Calculated properties

formula	space group	method	colour CIELAB (L*)	colour CIELAB (a*)	colour CIELAB (b*)	colour CIELAB (C*)
orthorhombic Ba<sub>3</sub>Na<sub>2</sub>Pd	Cmmm, No. 65	r²SCAN	82	-5	20	21
Ni2CuAuN	P4/mmm	r²SCAN	75	-5	15	16
hexagonal GaIrNb	P-6m2, No. 187	r²SCAN	79	-4	-4	5
tetragonal InPt<sub>3</sub>Si<sub>4</sub>Y<sub>2</sub>	P-4m2, No. 115	r²SCAN	72	2	-2	2
tetragonal NSc<sub>2</sub>ZnZr	P4/mmm, No. 123	r²SCAN	77	-2	-3	4
monoclinic SbSeTe<sub>2</sub>Y<sub>4</sub>	P2/m, No. 10	r²SCAN+rVV10	55	2	-4	4
tetragonal AsHfTi	I4/mmm, No. 139	r²SCAN	76	2	1	3
cubic GaPt<sub>7</sub>	Fm-3m, No. 225	r²SCAN	86	0.00	4	4
tetragonal CaMgY<sub>2</sub>	P4mm, No. 99	r²SCAN	80	-2	2	3
bcc Sb	-	r²SCAN+rVV10	94	1	-1	1
tetragonal NiSc<sub>2</sub>Si<sub>2</sub>	P4/mbm, No. 127	r²SCAN	76	0.00	2	2
orthorhombic La<sub>3</sub>PSe<sub>2</sub>	Immm, No. 71	r²SCAN+rVV10	46	-9	-15	18
CaAgIn	P-62m	r²SCAN	85	0.00	10	10
Sr5Rh2Bi	I4/mcm	r²SCAN	69	2	-3	4
orthorhombic GeLa<sub>2</sub>Si<sub>3</sub>	Fmmm, No. 69	r²SCAN	83	-1	7	7
orthorhombic BTaV<sub>2</sub>	Cmcm, No. 63	r²SCAN	77	1	1	1